| Formula | Space group | Method | Result |
|---|---|---|---|
| Ni8Co | I4/mmm | r2SCAN | E_form 0.0 eV/atom |
| Ru3NiSc4 | P4/mmm | r2SCAN | (ρλ)_max (worst transport axis) 12.8 ×10⁻¹⁶ Ω m² |